Computed values

## a-InGaZnO₄ (cooling rate 3 K/ps), In atom (neighbours O at 2.10, 2.11, 2.16, 2.19 and 2.25 Å; nearest metal Zn at 3.18 Å; 3.46 Å from the defect) at an O vacancy (charge +1; the missing O was bonded to 3 Ga; nearest metals Ga at 1.9 Å, Ga at 1.9 Å, Ga at 2.2 Å, Ga at 2.9 Å and Zn at 3.4 Å)
r2SCAN meta-GGA results
remark: not checked against measurements; a learned potential made the glass; this method's Ga and In couplings were 30 to 70% too small in two measured radicals; the isotropic part lacks core polarization; this form is never the stable one in HSE06
isotropic ¹¹⁵In hyperfine coupling: -25.4 MHz
principal ¹¹⁵In hyperfine value (smallest in size): -24.8 MHz
principal ¹¹⁵In hyperfine value (middle in size): -25.1 MHz
principal ¹¹⁵In hyperfine value (largest in size): -26.2 MHz